Calculated properties

WC predicts that orthorhombic YSc₂GaO [Cmcm] has a DOS within ~0.4 eV of EF of 0.766 states/eV per atom.
r2SCAN gives tetragonal ordered Ge₀.₁₂₅Si₀.₈₇₅ [P4̄m2] an a-axis lattice constant of 3.867 angstrom and a cell length c of 10.91 angstrom.